Computed values

formula, symmetry, case, method, remark, result
Pd1 Rh5 Y6, Cmmm, -, r2SCAN+D3(BJ), -, D(E) averaged from about 0.4 eV below to about 0.4 eV above E_F 0.467 states/eV per atom
L12 TiPt3, Pm-3m, "point defect In_Pt, with 8.33% indium", HSE06, -, D(E) averaged from about 0.4 eV below to about 0.4 eV above E_F 0.686 states/eV per atom
Ca2 Pd3 Sb4, I4/mmm, "point defect v_Pd⁰ (site 2 of 3), simulation box of 36 atoms", PBEsol, -, D(E) averaged from about 0.4 eV below to about 0.4 eV above E_F 0.414 states/eV per atom
Al1 Hf2 Nb1, P4/mmm, "point defect Nb_Hf⁰, simulation box of 32 atoms", optPBE-vdW, -, D(E) averaged from about 0.4 eV below to about 0.4 eV above E_F 0.936 states/eV per atom
Ta2MoPt5, Cmmm, -, HSE06, -, D(E) averaged from about 0.4 eV below to about 0.4 eV above E_F 0.451 states/eV per atom; enthalpy of mixing ΔH_mix from the Cmmm end members Mo3Pt5 and Ta3Pt5 -139.3 meV atom⁻¹
In2 Sn1 Ti5, I4/mmm, "point defect v_Sn⁰, simulation box of 40 atoms", PBEsol, -, D(E) averaged from about 0.4 eV below to about 0.4 eV above E_F 1.102 states/eV per atom
In1 Nb1 Pt6, P4/mmm, "point defect C_i⁰, simulation box of 32 atoms", r2SCAN, -, D(E) averaged from about 0.4 eV below to about 0.4 eV above E_F 0.573 states/eV per atom
In6 Sc5 Ti1, Immm, -, r2SCAN, doubtful, D(E) averaged from about 0.4 eV below to about 0.4 eV above E_F 0.495 states/eV per atom; spin polarisation in the vicinity of the Fermi level 35.82 %